Computed values

compound; space group; method; remark; ω_max(Γ) [cm⁻¹]
Mg3PtAg2; P4/mmm; SevenNet-0 (machine-learned potential); without LO-TO splitting; 281
Zn2ScPd3; P4/mmm; DFT-PBEsol; without LO-TO splitting; 263